When a Sc–Sc defect pair (ScHf–ScHf) in monoclinic HfO2 (charge 0, atom: O with 1 O at 1.49 Å, 1 Sc at 2.10 Å and 1 Hf at 2.23 Å, 2.1 Å from the defect) is calculated with r2SCAN, the ground-state Bader charge of O is -0.71 e and the shift in the QTAIM atomic charge of O from its value in the defect-free crystal is 0.58 e.